First-principles data

Calculations on an In atom (bonded to 4 O at 2.04 to 2.11 Å) in InGaZnO4 in a low-density amorphous state at 5.53 g/cm³ (defect-free, melt-quenched sample 6) with HSE06 on r2SCAN geometries (remark: such values missed their lab check, which had only other elements; a learned potential made the glass) yield a C_Q (e²qQ/h) of ¹¹⁵In of -200 MHz.